Calculations on Nb2AlSiAs2 [P-4m2] with r²SCAN yield a total magnetic moment per atom of 0.00 Bohr magnetons per atom.
With r2SCAN+rVV10, we obtain for BiIn3Te4 [I4/mmm] a total magnetic moment per atom of 0.00 Bohr magnetons per atom.
With r²SCAN, we obtain for Ni4H3 [I4/mmm] (remark: the magnetic order is undecided) a total magnetic moment per atom of 0.00 Bohr magnetons per atom.
With r²SCAN, we obtain for ZrTa2C [Cmmm] a total magnetic moment per atom of 0.00 Bohr magnetons per atom.